Calculated properties

TaMn3Ge2C2 (P3m1)
functional: SevenNet-l3i5 (machine-learned potential)
atomic volume: 11.9 A^3/atom

GaAlBiSb (Cc), +4.5% shear deformation between [001] and [010]
functional: r²SCAN
remark: doubtful: the gap is so narrow that the bands may be crossed or inverted
calculated smallest direct gap: 0.133 eV

LiNaGa2S4 (I-4)
functional: HSE06
calculated energy band gap: 4.01 eV

TaNb2S6H3 (Cm), with the lattice vectors of TaNb2Se6H3
functional: rVV10
calculated energy band gap: 1.54 eV

SnMoS4 (Cm)
functional: TM
near-Fermi-level density of states (DOS, window half-width ≈ 0.2 eV): 0.330 states/eV per atom

Ga4BSb5 (I-4)
functional: PET-MAD-S 1.6 (machine-learned potential)
formation energy from the elements: -0.09 eV atom⁻¹

InGaAsP (P-4m2), -0.75% uniaxial deformation along [001]
functional: GGA-PBEsol
atomic volume: 23.9 A^3/atom

In2Ga2AsBi3 (Pmm2)
functional: GGA-PBEsol
Debye temperature ΘD from the average sound velocity: 168.2 K

BaAsO3 (Fm-3m)
functional: LDA
electron effective mass m*: 0.24 m_0

HfAu2Ga (P4/mmm)
functional: r²SCAN
ab-plane ρ × λ: 7.841 10⁻¹⁶ Ω m²
ρλ along the c-axis: 15.11 10⁻¹⁶ Ω m²

Nb5C2N3 (P-6m2)
functional: r²SCAN
atomic volume: 11.1 A^3/atom

Mo2Al (P-3m1)
functional: HSE06
near-Fermi-level density of states (DOS, window half-width ≈ 0.4 eV): 0.373 states/eV per atom
Γ-point frequency of the computational cell's topmost phonon branch: 369.5 cm-1

Hf2Ti2In (Immm)
functional: HSE12
near-Fermi-level density of states (DOS, window half-width ≈ 0.4 eV): 0.480 states/eV per atom

TaRuAs (F-43m)
functional: LDA
orientationally averaged effective hole mass (harmonic average): 0.613 m_0
Hill-averaged shear modulus GH: 72.59 GPa
E_Hill: 196.2 GPa
C11: 295.5 GPa
C12: 181.9 GPa

FeRh3Al2 (P4/mmm), under uniaxial strain of +3% in the [100] direction, other dimensions fixed
functional: PBEsol+DMFT
largest long-lived d-shell local moment in the paramagnetic state: 2.994 Bohr magnetons
largest instantaneous d-shell magnetic moment: 3.115 Bohr magnetons

RhIrCu6 (P4/mmm)
functional: LDA
remark: doubtful
near-Fermi-level density of states (DOS, window half-width ≈ 0.2 eV): 0.781 states/eV per atom

PtPdIn (C2/m), +1.8% shear deformation between [010] and [001]
functional: r²SCAN
remark: without LO-TO splitting
highest phonon wavenumber at q = 0 (without LO–TO splitting): 185 cm-1

CsRbNa2Ti2O6 (Amm2)
functional: r²SCAN
mean electronic dielectric constant ε∞: 3.311
static refractive index n(0) averaged over directions: 1.819

L21 NbRu2Al, +1.5% biaxial strain in (001), no Poisson relaxation
functional: HSE06
remark: doubtful
calculated smallest direct gap: 0.602 eV

YPbO2Cl (I4mm)
functional: SevenNet-l3i5 (machine-learned potential)
lowest q = 0 optical phonon frequency ν_opt (minus sign if imaginary): 32.42 cm-1

BaSc2Zn2 (Cmmm)
functional: r²SCAN
atomic volume: 27.1 A^3/atom

In3GaP2Sb2 (Cm)
functional: GGA-PBEsol
formation energy from the elements: -0.11 eV atom⁻¹

SnCd3Se2Te2 (R3m)
functional: vdW-DF-cx
near-Fermi-level density of states (DOS, window half-width ≈ 0.2 eV): 0.161 states/eV per atom

chalcopyrite CuGaTe2 (I-42d), +3% uniaxial deformation along [110]
functional: MACE-MPA-0+D3(BJ) (machine-learned potential)
atomic volume: 27.4 A^3/atom